First-principles data

Co_W–V_S complex in free-standing monolayer 2H-WS2
functional: HSE06
remark: a hybrid suits the metal reservoir poorly; a lower bound, as the guest's own compounds aren't counted; not checked against measurements
defect formation energy in the neutral charge state, W-rich limit, hcp Co reference: 4.30 eV
defect formation energy in the neutral charge state, S-rich limit, hcp Co reference: 2.93 eV

Ag substituting for Se in free-standing monolayer 2H-MoSe2
functional: rev-vdW-DF2
remark: a lower bound, as the guest's own compounds aren't counted; not checked against measurements
formation energy of the neutral defect under Mo-rich conditions, with μ_Ag referenced to fcc Ag: 2.14 eV
formation energy of the neutral defect under Se-rich conditions, with μ_Ag referenced to fcc Ag: 3.07 eV

vanadium on W's site in free-standing monolayer 2H-WSe2
functional: rev-vdW-DF2
remark: a lower bound, as the guest's own compounds aren't counted; not checked against measurements
formation energy in charge state 0, W-rich conditions, with V in equilibrium with bcc V: -0.22 eV
formation energy in charge state 0, Se-rich conditions, with V in equilibrium with bcc V: -1.70 eV

F substituting for Te in free-standing monolayer 2H-MoTe2
functional: r2SCAN+rVV10
remark: not checked against measurements
formation energy of the neutral defect relative to gas-phase F2 and solid Te: -1.28 eV